bare W(110), reaction SiMe2(nBu)(NMe2) → SiMe2(nBu)* + NMe2* (SiMe2(nBu)(NMe2) = butyl(dimethylamino)dimethylsilane), 1.13 nm² cell by r²SCAN+rVV10 (remark: crowded by its periodic images) → Si-N distance at the transition state (a bond that the reaction breaks) 2.18 Å, lower bound on the transition state's imaginary frequency 80 cm-1